near-interface As dangling bond in Al2O3/In0.5Ga0.5As(110) with two As-Ga back bonds and one As-In back bond, 1.0 Å into the In0.5Ga0.5As from interface 1, the upper (110) face of In0.5Ga0.5As against Al2O3, total charge 0, reaction: among the atoms of As• + HCl, a step that breaks As-Ga, Al-O, Al-O, Al-O, Al-Cl and O-H and forms As-Cl, Ga-O, Al-O, Al-H, O-Al, Al-O and Al-H | r2SCAN meta-GGA (remark: one path at one site in one model; a more direct path may be much lower; may include a change elsewhere in the stack; not checked against measurements) | apparent activation energy relative to the separated neutral dangling bond and gas-phase HCl: 2.34 eV
dangling bond on an In atom bonded to two P and one O, close to the interface of In-terminated InP(001) with Al2O3, 0.5 Å into the InP from interface 1, the upper cation-terminated (001) face of InP against Al2O3, total charge 0, reaction: In• + HCl → In-Cl + H | HISS (remark: one path at one site in one model; the released atom ends up bonded, not free; a higher saddle may be missing; not checked against measurements) | apparent activation energy relative to the separated neutral dangling bond and gas-phase HCl: 0.74 eV